Calculated properties

crystal & symmetry & theory & result \\
\hline
K$_{3}$CeNb$_{2}$O$_{8}$ & P-3m1, No. 164 & r²SCAN+U & in-plane (ab) electron effective mass 1.4 m_0; electron mass parallel to the c-axis 2.5 m_0 \\
MgTiPd2Sb2 & I-42d & r2SCAN meta-GGA & in-plane (ab) electron effective mass 0.91 m_0; electron mass parallel to the c-axis 12 m_0 \\
C17H9ClN2O2 & P-1 & r²SCAN+rVV10 & electron effective mass at 2° from the b axis 3.4 m_0; m$_{e}$* at 3° from the (100) plane normal 26 m_0 \\
Y$_{2}$Se$_{2}$S & Cmcm, No. 63 & r2SCAN meta-GGA & electron m* (∥ a) 0.44 m_0; effective electron mass in the b direction 0.65 m_0; electron mass parallel to the c-axis 0.74 m_0 \\
SrMn$_{3}$(PO$_{4}$)$_{3}$ & Imma, No. 74 & r²SCAN+U & electron m* (∥ a) 0.74 m_0; electron mass parallel to the c-axis 1.0 m_0 \\
La$_{6}$CmO$_{12}$ & R-3, No. 148 & r2SCAN meta-GGA & in-plane (ab) electron effective mass 3.0 m_0; electron mass parallel to the c-axis 4.4 m_0 \\
MgMnGe2O6 & P21/c & r²SCAN+U & electron mass parallel to the c-axis 0.36 m_0; effective electron mass along a* 0.40 m_0; effective electron mass in the b direction 0.41 m_0 \\
kamchatkite (KCu$_{3}$O(SO$_{4}$)$_{2}$Cl) & Pnma, No. 62 & r2SCAN meta-GGA & effective electron mass in the b direction 6.8 m_0; electron mass parallel to the c-axis 6.8 m_0 \\